DFT results

1. 3C-silicon carbide (No. 216), platinum on the silicon site, 3C polytype, charge 0, spin 1, about Cs symmetry, nucleus: C with 4 Si at 1.88 to 1.89 Å, 4.76 Å from the atom with the most spin, mean of 4 alike, the higher in isotropic coupling's size of 2 such: HSE06 hybrid DFT (remark: the ground state is unsure) A_iso(¹³C) 5.31 MHz, axial component b of the carbon-13 hyperfine tensor (A∥ = a + 2b) 0.78 MHz, spin-up minus spin-down electron count in the atom's Voronoi cell 0.014 electrons, Ns↑ − Ns↓ in the atom's PAW sphere 0.002 electrons, p-projected spin magnetization within the atom's PAW sphere 0.007 electrons
2. carbon (No. 227), germanium substitutional adjacent to an oxygen substitutional, charge +1, spin 1/2, about Cs symmetry, nucleus: C with 4 C at 1.50 to 1.55 Å, 1.5 Å from the atom with the most spin: DD-PBE0 on HSE06 geometries A_iso(¹³C) -22.1 MHz, axial component b of the carbon-13 hyperfine tensor (A∥ = a + 2b) -0.87 MHz, spin-up minus spin-down electron count in the atom's Voronoi cell -0.005 electrons